Computed values

VWC2 (space group Pmm2)
functional: DFT (r2SCAN)
crystal density: 10.87 g/cc
mean distance to the closest neighbouring atom: 2.151 angstrom
unit-cell edge length a: 2.766 angstrom
lattice parameter b: 2.874 angstrom
c: 4.975 angstrom
mean bond length between the V site and its 6 nearest neighbours: 2.146 angstrom

Na3As (space group Fm-3m), uniaxial strain ∥ [110]: -1.5%
functional: DFT (PBEsol)
crystal density: 2.716 g/cc
mean distance to the closest neighbouring atom: 3.048 angstrom
shortest As–X distance (X in the first shell): 3.047 angstrom
longest As bond length in the first coordination shell: 3.068 angstrom
mean lateral strain ε_lat: 0.489 %
observed: unstrained Na3As (hexagonal, P63/mmc): density = 2.328 g/cm³